{"formula": "wurtzite ZnO", "sg": "P63mc", "case": "Ag on Zn's site next to S on O's site, charge 0, spin 1/2, about C3v symmetry, nucleus: Zn with 3 O at 1.95 to 1.96 Å and 1 S at 2.27 Å, 3.78 Å from the atom with the most spin, mean of 3 alike", "xc": "PBEsol on HSE06 geometries", "⁶⁷Zn electric quadrupole coupling e²qQ/h [MHz]": 12.7, "Voronoi spin population of the atom [electrons]": 0.011}